Si<sub>40</sub>C<sub>44</sub>H<sub>60</sub> model of a-SiC:H at 42 at% H, reaction Si-CH3 + H2S → Si-SH + CH4 of one molecule with one Si-CH3 bond, one representative site: d(Si–C) = 1.88 Å, attacked Si neighbors 4 C, leaving C neighbors 3 H + 1 Si, ∠Si–C–X = 106°, 108°, 120° from this bond | r2SCAN+rVV10 (remark: this method missed its lab check on reaction energies; the glass is a bond-switching model) | free energy change of the reaction at 25 °C with the by-product evolved as gas and every gaseous species at 1 bar: -0.76 eV | free energy change of the reaction at 400 °C with the by-product evolved as gas and every gaseous species at 1 bar: -0.72 eV | free energy change of the reaction at 900 °C with the by-product evolved as gas and every gaseous species at 1 bar: -0.66 eV
hydrogenated amorphous carbon (a-C:H) with 36% H (modelled as C96H54), reaction C=C + HBr → C(Br)-CH of one molecule with one C=C bond, at one 1.34 Å bond picked for a low transition state, with the attacked C bonded to 3 C, and the double bond's other C to 1 H and 2 C at angles of 119° and 126° to the bond | r2SCAN+rVV10 (remark: this method missed its lab check on reaction energies; the glass is a bond-switching model) | Δ<sub>r</sub>G at 25 °C and gas partial pressures of 1 bar each: 0.00 eV | Δ<sub>r</sub>G at 400 °C and gas partial pressures of 1 bar each: 0.62 eV | Δ<sub>r</sub>G at 900 °C and gas partial pressures of 1 bar each: 1.43 eV
LaAlO<sub>3</sub> (amorphous), reaction La-O + HCl → La-Cl + H-O of one molecule with one La-O bond, at one representative 2.43 Å La–O bond, attacked La coordinated by 8 O, leaving O by 4 La at 103°, 105° and 110° to that bond | r2SCAN+rVV10 (remark: this method missed its lab check on reaction energies; a learned potential made the glass; other bonds change too; the search is unsure in glasses with a metal; the molecule falls apart with no barrier; the attacked bond doesn't fully break; includes a lasting rearrangement of the glass) | Δ<sub>r</sub>G at 25 °C and gas partial pressures of 1 bar each: 0.28 eV | Δ<sub>r</sub>G at 400 °C and gas partial pressures of 1 bar each: 0.90 eV | Δ<sub>r</sub>G at 900 °C and gas partial pressures of 1 bar each: 1.71 eV
Zr<sub>2</sub>Al<sub>2</sub>O<sub>7</sub> (amorphous), reaction Zr-O + HCl → Zr-Cl + H-O of one molecule with one Zr-O bond, one representative site: d(Zr–O) = 2.18 Å, attacked Zr neighbors 7 O, leaving O neighbors 1 Al + 3 Zr, ∠Zr–O–X = 99°, 99°, 131° from this bond | r2SCAN+rVV10 (remark: this method missed its lab check on reaction energies; a learned potential made the glass; other bonds change too; the search is unsure in glasses with a metal; the molecule falls apart with no barrier; the attacked bond doesn't fully break; includes a lasting rearrangement of the glass) | Δ<sub>r</sub>G at 25 °C and gas partial pressures of 1 bar each: 2.68 eV | Δ<sub>r</sub>G at 400 °C and gas partial pressures of 1 bar each: 3.31 eV | Δ<sub>r</sub>G at 900 °C and gas partial pressures of 1 bar each: 4.13 eV
HfO<sub>2</sub> (amorphous), reaction Hf-O + H2S → Hf-SH + H-O of one molecule with one Hf-O bond, single site chosen for a low-energy TS and product: bond length 2.08 Å, Hf under attack bound to 6 O, departing O bound to 3 Hf with angles of 106° and 147° to that bond | r2SCAN+rVV10 (remark: this method missed its lab check on reaction energies; a learned potential made the glass; other bonds change too; the search is unsure in glasses with a metal; the attacked bond doesn't fully break) | Δ<sub>r</sub>G at 25 °C and gas partial pressures of 1 bar each: 0.71 eV | Δ<sub>r</sub>G at 400 °C and gas partial pressures of 1 bar each: 1.39 eV | Δ<sub>r</sub>G at 900 °C and gas partial pressures of 1 bar each: 2.25 eV
amorphous silicon oxycarbide with 9% C and no H (modelled as Si42C10O64), reaction Si-O + H2S → Si-SH + H-O of one molecule with one Si-O bond, at one 1.67 Å bond picked as typical, with the attacked Si bonded to 3 O and 1 C, and the leaving O to 2 Si at an angle of 131° to the bond | r2SCAN+rVV10 (remark: this method missed its lab check on reaction energies; the glass is a bond-switching model) | Δ<sub>r</sub>G at 25 °C and gas partial pressures of 1 bar each: 1.93 eV | Δ<sub>r</sub>G at 400 °C and gas partial pressures of 1 bar each: 2.57 eV | Δ<sub>r</sub>G at 900 °C and gas partial pressures of 1 bar each: 3.38 eV
Ga<sub>2</sub>O<sub>3</sub> (amorphous), reaction Ga-O + HCl → Ga-Cl + H-O of one molecule with one Ga-O bond, single typical site: bond length 1.84 Å, Ga under attack with 4 O neighbors, departing O with 3 Ga neighbors and angles to the bond of 114° and 114° | r2SCAN+rVV10 (remark: this method missed its lab check on reaction energies; a learned potential made the glass; other bonds change too; the search is unsure in glasses with a metal; the molecule falls apart with no barrier; the attacked bond doesn't fully break) | Δ<sub>r</sub>G at 25 °C and gas partial pressures of 1 bar each: 1.38 eV | Δ<sub>r</sub>G at 400 °C and gas partial pressures of 1 bar each: 2.00 eV | Δ<sub>r</sub>G at 900 °C and gas partial pressures of 1 bar each: 2.81 eV
MgAl<sub>2</sub>O<sub>4</sub> (amorphous), reaction Mg-O + HF → Mg-F + H-O of one molecule with one Mg-O bond, one representative site: d(Mg–O) = 2.2 Å, attacked Mg neighbors 5 O, leaving O neighbors 2 Al + 2 Mg, ∠Mg–O–X = 90°, 95°, 106° from this bond | r2SCAN+rVV10 (remark: this method missed its lab check on reaction energies; a learned potential made the glass; other bonds change too; the search is unsure in glasses with a metal; the molecule falls apart with no barrier) | Δ<sub>r</sub>G at 25 °C and gas partial pressures of 1 bar each: -0.36 eV | Δ<sub>r</sub>G at 400 °C and gas partial pressures of 1 bar each: 0.22 eV | Δ<sub>r</sub>G at 900 °C and gas partial pressures of 1 bar each: 0.98 eV
InGaZnO<sub>4</sub> (amorphous), reaction Ga-O + NH3 → Ga-NH2 + H-O of one molecule with one Ga-O bond, at one 1.91 Å bond between the attacked Ga (bonded to 5 O) and the leaving O (bonded to 2 Ga and 1 In, at 104° and 105° to the bond), selected for its low transition state | r2SCAN+rVV10 (remark: this method missed its lab check on reaction energies; a learned potential made the glass; other bonds change too; the search is unsure in glasses with a metal) | Δ<sub>r</sub>G at 25 °C and gas partial pressures of 1 bar each: 0.69 eV | Δ<sub>r</sub>G at 400 °C and gas partial pressures of 1 bar each: 1.33 eV | Δ<sub>r</sub>G at 900 °C and gas partial pressures of 1 bar each: 2.13 eV
ZnSnO<sub>3</sub> (amorphous), reaction Zn-O + HCl → Zn-Cl + H-O of one molecule with one Zn-O bond, at one 2 Å bond picked for a low transition state and for a low product, with the attacked Zn bonded to 4 O, and the leaving O to 1 Zn and 2 Sn at angles of 102° and 117° to the bond | r2SCAN+rVV10 (remark: this method missed its lab check on reaction energies; a learned potential made the glass; other bonds change too; the search is unsure in glasses with a metal; the molecule falls apart with no barrier; includes a lasting rearrangement of the glass) | Δ<sub>r</sub>G at 25 °C and gas partial pressures of 1 bar each: 0.00 eV | Δ<sub>r</sub>G at 400 °C and gas partial pressures of 1 bar each: 0.60 eV | Δ<sub>r</sub>G at 900 °C and gas partial pressures of 1 bar each: 1.38 eV
HfSiO<sub>4</sub> (amorphous), reaction Si-O + NH3 → Si-NH2 + H-O of one molecule with one Si-O bond, one bond selected for low product energy, r = 1.59 Å, CN(attacked Si) = 4 O, CN(leaving O) = 1 Si + 1 Hf, angle at the leaving atom 103° | r2SCAN+rVV10 (remark: this method missed its lab check on reaction energies; a learned potential made the glass; other bonds change too; the search is unsure in glasses with a metal) | Δ<sub>r</sub>G at 25 °C and gas partial pressures of 1 bar each: -0.07 eV | Δ<sub>r</sub>G at 400 °C and gas partial pressures of 1 bar each: 0.58 eV | Δ<sub>r</sub>G at 900 °C and gas partial pressures of 1 bar each: 1.38 eV
GeS<sub>2</sub> (amorphous), reaction Ge-S + HBr → Ge-Br + H-S of one molecule with one Ge-S bond, attack at the Ge of one GeS3 unit, 2.14 Å bond picked for low final-state energy, leaving S shared by 2 Ge with a bridging angle of 104° | r2SCAN+rVV10 (remark: this method missed its lab check on reaction energies; a learned potential made the glass; the molecule splits at another bond first; the attacked bond doesn't fully break) | Δ<sub>r</sub>G at 25 °C and gas partial pressures of 1 bar each: -0.56 eV | Δ<sub>r</sub>G at 400 °C and gas partial pressures of 1 bar each: 0.02 eV | Δ<sub>r</sub>G at 900 °C and gas partial pressures of 1 bar each: 0.75 eV